Task: estimate the the study of adsorption in HSE06 (starting from r²SCAN+rVV10's structures) result for a monoclinic silicon(IV) sulfide(1 0 0) slab (#14) (slab: large).
Answer: CO adsorption energy (HSE06) 0.01 eV

Task: estimate the r²SCAN+rVV10 result for tetragonal TlLaHfO₄ (#129).
Answer: atomic volume 15.8 Å3/atom

Task: estimate the r²SCAN+rVV10 result for monoclinic Hg₂₄Cd₇CrSe₃₂ (#8).
Answer: density 7.40 g/cm3, energy above the convex hull of competing phases 44 meV/atom, atomization energy per atom 2.17 eV per atom and total DOS at the Fermi energy 0.02 per eV per atom

Task: estimate the r²SCAN+rVV10 result for B2 ScPt.
Answer: magnetic moment per atom 0.00 μB/atom

Task: estimate the HSE06 result for rhombohedral ordered Mg₀.₈Hg₀.₂S (#160).
Answer: magnetic moment per atom 0.00 μB/atom

Q: What does r²SCAN+D4 give for orthorhombic Ge₂S (#63)?
A: The magnetic moment per atom is 0.00 μB/atom.

Q: What does r²SCAN give for an orthorhombic La₃InN(1 1 1) slab (#63) (remark: perhaps lowered by a distortion)?
A: The surface formation energy is 0.77 J m⁻².

Task: estimate the r²SCAN result for V_Zn⁰ in monoclinic MgZn₂S₃ (#9).
Answer: change in net magnetic moment per vacancy 0.00 Bohr magnetons